With r²SCAN+rVV10, we obtain for the (101) surface of Zr4CoPd (P4/mcc) (4.1 Å film) a surface formation energy of 1.98 J/m².
Calculations on CdSe₄TeZn₄ (#160) with HSE yield an atomic volume of 25.4 A^3/atom.